DFT results

Crystal & Space group & System & Method & Result & measured \\
\hline
rhombohedral NiO₂ (nickel oxide) & R3̄m & - & LDA & average electron effective mass 1.01 m0 & - \\
rhombohedral Al₇P₂As₅ & R3m & - & PET-OMat-S (machine-learned potential) & bulk modulus B 71 GPa & - \\
monoclinic HfTi₂NiSi₄ (hafnium titanium nickel silicide) & Pm & under biaxial strain of -0.75% in the (100) plane & r²SCAN & maximum distance from Ti to its first-shell neighbors 2.773 Å; lattice strain perpendicular to the (100) planes 0.637 % & - \\
post-perovskite MgGeO₃ & Cmcm & - & PBEsol & density 5.236 g/cm³; nearest-neighbor distance averaged over all atoms 1.937 Å; cell parameter a 2.822 Å; b 9.375 Å; cell parameter along the c axis 6.950 Å; smallest separation between any magnesium atom and another atom 2.034 Å & MgGeO3 (ilmenite, R-3): density = 4.97 g/cm³ \\